Simulation summary

| Formula | Symmetry | System | Functional | Remark | ΔH_f [eV per atom] |
|---|---|---|---|---|---|
| KTlRuF6 | #216 | - | DFT-PBEsol | - | -2.05 |
| Ag5Tl3 | C2/m | - | DFT-HSE06 | doubtful: the cells may differ in a second way, such as a distortion that only some of them made, so their differences needn't come from the stated change | 0.09 |
| FeZn | #123 | - | SevenNet-l3i5 (machine-learned potential) | - | -0.05 |
| Mo2GeSe6 | #12 | - | SevenNet-0 (machine-learned potential) | doubtful: it includes the strain energy of another functional's geometry | -0.51 |
| LaCoGeN | #129 | - | DFT-PBEsol | - | -0.92 |
| YGeTaO6 | #163 | - | SCAN+rVV10 | - | -3.00 |
| Hf4InC3 | #194 | - | WC | doubtful: it includes the strain energy of another functional's geometry | -0.95 |
| Mo4VSTe9 | #8 | - | PET-OMat-S (machine-learned potential) | doubtful: it includes the strain energy of another functional's geometry | -0.31 |
| Mn2N (dimanganese nitride) | #60 | FM | DFT-PBEsol | - | -0.44 |
| GaS2 | #2 | - | r2SCAN+D3(BJ) | - | -0.63 |
| Ti3TaNb2GeSi2 | #38 | - | PET-MAD-S 1.6 (machine-learned potential) | - | -0.67 |
| CuIn4Sb4S | #160 | - | DFT-r2SCAN | - | -0.15 |
| MnNbZn4 | F-43m | - | PET-OMat-S (machine-learned potential) | - | 0.01 |
| Ca8Ni3Pb | #6 | - | SCAN+rVV10 | doubtful: it includes the strain energy of another functional's geometry | -0.15 |
| ordered Cd0.6Zn0.4S0.2Te0.8 | #8 | - | DFT-PBEsol | - | -0.43 |
| Co8Cu | #139 | - | DFT-HSE06 | doubtful: it relaxed to a cell whose proportions differ from the given one's by over 8% | -0.12 |
| CaS2C2O6Cl6 | #148 | - | r2SCAN+D3(BJ) | doubtful: it includes the strain energy of another functional's geometry | -1.16 |
| TlNbF8 | Amm2 | - | DFT-HSE06 | - | -2.64 |
| LiRhSi2 | #129 | - | r2SCAN+SOC | - | -0.42 |
| CaAg2SnS4 | I222 | - | DFT-r2SCAN | - | -0.81 |
| Rh7Cd | #225 | - | DFT-r2SCAN | - | 0.03 |
| Ba2SbGeAs | P21/m | - | PET-OMat-S (machine-learned potential) | - | -0.79 |
| SrCa3Ir2Ag2N2 | Fmmm | - | SevenNet-0 (machine-learned potential) | - | -0.48 |
| La5AgSe8 | #82 | - | rev-vdW-DF2 | doubtful: it includes the strain energy of another functional's geometry | -1.86 |